Ca4Rh7P6 (calcium rhodium phosphide) [Im-3m, cubic]; r²SCAN; minimum rhodium–phosphorus bond distance d_min 2.46 Å; minimum calcium–rhodium bond distance d_min 2.88 Å